Calculated properties

ωB97M-V/SMD//B3LYP-D4 with no outer waters run on aqueous conversion of [Ni(C3H2O4)2(H2O)2]²⁻ (octahedral, triplet, ligand bound by 4 carboxyl O) to [Ni(C3H2O4)2]²⁻ (square planar, singlet, ligand bound by 4 carboxyl O), balanced by liquid water; ligand, in any protonation state: malonate (remark: not checked against measurements) finished: standard Gibbs energy change at 25 °C = 70.0 kJ/mol
PBEsol ΔSCF on r²SCAN+rVV10 geometries run on clean amorphous InGaZnO4 surface, C atom (bonded to 3 H and N; one of 6 alike) of intact adsorbed ZrCp(NMe2)3, areal coverage of 0.86 per square nanometer (remark: not checked against measurements; one small patch, and a learned potential made the glass; at best metastable, as a reacted form is lower) finished: core-level C 1s binding-energy shift (relative to C bonded to 3 H and N in gaseous ZrCp(NMe2)3) = 0.28 eV
ωB97M-V//ωB97X-D3(BJ) run on the gas-phase silylation MoF5 + SiH4 → Mo(SiH3)F4 + HF (remark: not checked against measurements) finished: reaction enthalpy at 298 K = 63.7 kJ/mol, Gibbs energy of reaction at 100 °C and 1 bar = 58.8 kJ/mol, Gibbs energy of reaction at 200 °C and 1 bar = 57.3 kJ/mol, Gibbs energy of reaction at 300 °C and 1 bar = 55.7 kJ/mol, Gibbs energy of reaction at 400 °C and 1 bar = 53.8 kJ/mol
HSE06 run on β-trisilicon tetranitride in No. 176, substitutional lanthanum on the silicon site (remark: less sure for a partly filled d or f shell; the host's gap may be too narrow; not checked against measurements) finished: transition level above valence band (0/-1) = 1.83 eV, transition level below conduction band (0/-1) = 3.94 eV
r²SCAN+rVV10 run on Hf(NEtMe)4 adsorbed on α-cristobalite SiO2(101) with 2.4 OSiMe3 and 2.4 OH per nm², coverage 0.61 × 10¹⁴ cm⁻², molecular state (remark: one of several forms of this termination) finished: deformation energy of the surface = 0.08 eV, deformation energy of the adsorbate = 0.06 eV, interaction energy of the deformed adsorbate and surface = -0.85 eV, nonlocal dispersion term of the adsorption energy = -0.71 eV
r²SCAN-D4//ωB97X-D3(BJ) run on gaseous BCl2(OSiH3), name: dichloro(siloxy)borane (remark: not checked against measurements) finished: vertical ionization energy = 10.84 eV, adiabatic ionization energy = 10.35 eV
HSE06 on r²SCAN geometries run on amorphous In-Zn oxide (In:Zn = 5:1), O atom (neighbours In at 2.09 Å (which has 4 O), In at 2.13 Å (4 O), In at 2.26 Å (6 O), In at 2.34 Å (6 O); 2.61 Å from the defect) at an O vacancy (charge +2; the missing O was bonded to 3 In and 1 Zn; nearest metals Zn at 2.5 Å, In at 2.6 Å, In at 2.7 Å, In at 2.7 Å and In at 3.0 Å) (remark: such values missed their lab check; a learned potential made the glass) finished: quadrupole coupling C_Q of ¹⁷O = -2.27 MHz, field-gradient asymmetry η = 0.37
r²SCAN with HSE06 band edges run on rhombohedral yttrium oxide fluoride in No. 166, substitutional tantalum on the yttrium site (remark: spin-orbit coupling matters here, and is left out; less sure for a partly filled d or f shell; the carriers may be the host's own; a charge may not be stable; the host's gap may be too narrow) finished: transition level above valence band (0/-2) = 6.04 eV, transition level below conduction band (0/-2) = 0.60 eV, transition level above valence band (-2/-3) = 6.21 eV, transition level below conduction band (-2/-3) = 0.43 eV
r²SCAN + a wind-force scattering model run on Ru (elemental ruthenium) in No. 194, Cu solute–vacancy exchange jump into a neighboring Ru site, jump distance 2.7 Å, fractional displacement (1, 1, 0) (remark: this method missed its lab check; the calculated sign isn't robust; its sign is often wrong in transition metals) finished: electron-wind coefficient K, the wind's effective charge times the resistivity (negative if pushed along the electron flow) (current along the jump) = 2 μΩ cm
r²SCAN+rVV10 run on otherwise hydrogen-terminated 4H-SiC(000-1) surface with steps one bilayer high, reaction SiH2(g) → SiH2* (addition to dangling bonds; the Si atom bridges the two sites) at two neighbouring atoms of a step's edge (bare Si and bare Si), 2.62 nm² surface cell (remark: a structure isn't fully relaxed; its electronic state is in doubt; one of the step's bonds has already formed) finished: zero-point correction to the adsorption energy before reaction = 0.12 eV
rev-vdW-DF2 run on bilayer of H-MoSTe (S-Mo-Te from the bottom) on WSe2 sliding from AbA BcB to AbA CaC stacking, sites labeled bottom to top, uppercase for anions and lowercase for cations, strained to the same lattice parameter (remark: not checked against measurements) finished: lattice constant = 3.319 Å, change in the electrostatic potential step (vacuum above minus below) = 149.1 mV, switchable 2D polarization (half the magnitude of the change in the vertical dipole per area) = 0.660 pC/m
rev-vdW-DF2 run on O2(ads) on CoAl(110) with Al/Co termination (remark: some starts fell apart, so it may be short-lived) finished: zero-point energy change on adsorption = 0.03 eV, net Bader charge on the adsorbate = -1.37 e, work function change on adsorption (one adsorbate per 0.91 nm²) = 0.47 eV, highest harmonic wavenumber of the adsorbate = 578 cm-1